- substrate-free HfO₂ film with a thickness of 8 cation layers, cut parallel to the (001) plane of the polar Pca21 crystal, polar axis c, 1×2 cell, with 1 × (O²⁻ added on the positive face and O²⁻ taken off on the negative face) per 52 Å² cell: r2SCAN+rVV10 (remark: not checked against measurements) surface stress along the 5.01 Å cell edge (tensile positive) 0.08 N/m, surface stress σ_s perpendicular to the 5.01 Å cell vector (negative if compressive) 1.77 N/m, shear surface stress along the 5.01 Å cell edge (absolute value) 0.54 N/m